DFT results

According to HSE, orthorhombic LuCoC2 [No. 38] has a net magnetization of 0.00 μ_B/atom.
At the MS2 level, orthorhombic TiPd martensite shows a net magnetization of 0.00 μ_B/atom.